{"formula": "Ni2InGa", "sg": "Pmm2", "case": "compare: mixture", "xc": "RPBE", "RPBE equilibrium volume [Å³/atom]": 16.64, "formation energy computed using the RPBE functional [eV per atom]": -0.238}
{"formula": "Ti7Ge2N10", "sg": "P-3m1", "case": "compare: mixture", "xc": "RPBE", "RPBE equilibrium volume [Å³/atom]": 11.21, "formation energy computed using the RPBE functional [eV per atom]": -1.071}
{"formula": "Y6Bi5Te7", "sg": "C222", "case": "compare: mixture", "xc": "RPBE", "RPBE equilibrium volume [Å³/atom]": 30.93, "formation energy computed using the RPBE functional [eV per atom]": -1.011}